Computed values

ScTaO4 (space group F-43m) by HSE06 => volume per atom 28.3 Å3/atom
MoPd2 (space group Immm) by r²SCAN => formation enthalpy -0.08 eV/atom